Simulation summary

We ran DFT (PBEsol) on a (0 0 1) slab of orthorhombic Mg₂ZnO₃ (Immm, No. 71) (4.5 Å film) (remark: doubtful: it includes the strain energy of another functional's geometry) and found that its surface energy is 2.3 J/m2. When monoclinic RuCoGeSi (P2₁, No. 4) is calculated with DFT (PBEsol), the net moment is 0.2 μB/atom. When Sc2O3 (R3m) is calculated with PW91 (remark: doubtful: it includes the strain energy of another functional's geometry), the energy of formation is -3.6 eV/atom. When Sc2O3 (Ia-3) is measured, the formation enthalpy is -1918.8 kJ/mol (298 K). We ran PBE+D3(BJ) on a 2D sheet of monoclinic AsP (C2, No. 5) (3 layers) and found that its cleavage energy is 0.7 J/m2.